Computed values

A15 Nb<sub>3</sub>Ge (space group Pm-3n, no. 223), Rh atom occupying a Ge lattice site (RhGe), 1-in-8 replacement | r2SCAN meta-GGA | ΔE<sub>sub</sub> -0.01 eV
TiScLa<sub>2</sub>O<sub>6</sub> (010) (space group P2<sub>1</sub>/c, no. 14), thickness t = 5.7 Å | DFT (PBEsol) | net magnetic moment μ 0.10 μB per atom